Computed values

crystal; functional; remark; heat of reaction at 298 K (ΔH) [eV]
reaction 4 Ti(CH3)Cl3(g) → Ti(s) + 3 TiCl4(g) + 4 CH3(g); ωB97M-V with measured sublimation enthalpies; this method missed its lab check; 6.68
the reaction Co2(CO)8(g) + SiH2Cl2(g) → Co2Si(s) + 8 CO(g) + 2 HCl(g); ωB97M-V with measured sublimation enthalpies and rev-vdW-DF2's formation energy of the solid; this method missed its lab check; 0.76
reaction [Al(N(CH3)2)3]2(g) + 1/2 [NiCl2]2(g) → Ni(s) + 2 Al(N(CH3)2)2Cl(g) + 2 CH3NCH2(g) + H2(g); ωB97M(2) with measured sublimation enthalpies; the same calculation in ωB97M-V missed its lab check; 2.14
reaction Ti(N(CH3)2)3Cp(g) + SiCl4(g) + 8 H2(g) → TiSi(s) + 3 HCN(g) + 8 CH4(g) + 4 HCl(g); CCSD(T) with measured sublimation enthalpies and rev-vdW-DF2's formation energy of the solid; -; 0.78